{"compound": "W2IrNi", "space_group": "P4/mmm", "method": "DFT (PBEsol)", "volume [Å³/atom]": 14}
{"compound": "VNbC2", "space_group": "Pmm2", "method": "DFT (PBEsol)", "volume [Å³/atom]": 10}
{"compound": "SbSO", "space_group": "I4/mmm", "system": "-2% uniaxial strain along [110]", "method": "AM05", "volume [Å³/atom]": 17}
{"compound": "Si5GeSn4", "space_group": "I-4m2", "system": "at 4 GPa", "method": "DFT (PBEsol)", "volume [Å³/atom]": 24}
{"compound": "NaBSiS4", "space_group": "I-4", "method": "r2SCAN meta-GGA", "volume [Å³/atom]": 20}
{"compound": "CePdAs", "space_group": "P6_3/mmc", "method": "PET-OMat-S (machine-learned potential)", "volume [Å³/atom]": 22}
{"compound": "Ag4TeSe", "space_group": "P4mm", "method": "DFT (PBEsol)", "volume [Å³/atom]": 24}
{"compound": "2H-AlP", "method": "r2SCAN meta-GGA", "volume [Å³/atom]": 21}
{"compound": "Mn2BiSe", "space_group": "C2/m", "method": "HSEsol", "volume [Å³/atom]": 22}
{"compound": "LaGa2Si2", "space_group": "P-3m1", "method": "MS-B86bl", "volume [Å³/atom]": 22}
{"compound": "LiK2BiCl6", "space_group": "R3", "method": "DFT (PBEsol)", "volume [Å³/atom]": 27}
{"compound": "TaTiSi4", "space_group": "C2/m", "method": "HISS", "volume [Å³/atom]": 14}
{"compound": "BaMgO2", "space_group": "P3_121", "method": "DFT (PBEsol)", "volume [Å³/atom]": 17}
{"compound": "In3AlAsSb3", "space_group": "P3m1", "method": "HSE06 hybrid DFT", "volume [Å³/atom]": 32}
{"compound": "Ru4NiPdAl4", "space_group": "Amm2", "system": "-0.5% uniaxial strain along [001]", "method": "DFT (PBEsol)", "volume [Å³/atom]": 13}
{"compound": "Ti3Pt2CoAl3", "space_group": "P-62m", "method": "mBEEF", "volume [Å³/atom]": 15}